Computed values

We ran rSCAN on Rb2BaSiSe4 (I-42m) (remark: doubtful: it includes the strain energy of another functional's geometry) and found that its E$_{form}$ is -1.30 eV atom⁻¹. We ran hybrid DFT (HSE06) on Hf$_{3}$Rh$_{2}$AuAl$_{3}$ (P-62m, #189) (remark: doubtful: it includes the strain energy of another functional's geometry) and found that its E$_{form}$ is -0.90 eV atom⁻¹. We ran DFT (r2SCAN) on Ni$_{8}$GaGe$_{2}$ (Immm, #71) and found that its E$_{form}$ is -0.22 eV atom⁻¹. When Co$_{3}$Zn$_{2}$Pb (P-3m1, #164) is calculated with DFT-PBEsol, the E$_{form}$ is 0.18 eV atom⁻¹.